Computed values

Within rev-vdW-DF2, CO/NbSi2(10-12) (Si-terminated) (remark: this method missed its lab check on binding energies) is found to have a ΔG_ads (harmonic approximation, 200 °C, 10 Pa) of -0.27 eV, a ΔG_ads (harmonic approximation, 300 °C, 10 Pa) of -0.05 eV and a ΔG_ads (harmonic approximation, 400 °C, 10 Pa) of 0.18 eV. Methoxo(methyl)bis(methylcyclopentadienyl)hafnium adsorbed on a full inhibitor layer of aniline (bound by aniline → C6H6N* + ½ H2; 1.9 per nm²), less one molecule per cell, on bare Ru(0001) (1.57 nm² cell, gas at 10 Pa) was studied in transition-state theory on r2SCAN+rVV10 (remark: not checked against measurements; with estimated vibrations), where its log10 θ_mol,eq (fractional, non-reactive) at 250 °C equals 0.0. Within PBEsol at r2SCAN's lattice, N in an interstitial position in bixbyite In2O3 (Ia-3) (charge +3, C2 symmetry, local vibrational mode: the highest of 3) (remark: its lab check passed, but had no case like this) is found to have a harmonic frequency of 1222 cm-1. Within RPBE-D3//r2SCAN+rVV10, clean amorphous InGaZnO4 with adsorbed HF (coverage 0.86 per nm², reacted: split into F (on In and Zn) and H (on O), 1 F-H bond opened) (remark: not checked against measurements; one small patch, and a learned potential made the glass; other products may be lower) is found to have a reactive adsorption energy relative to the gas-phase molecule (negative = exothermic) of -1.14 eV.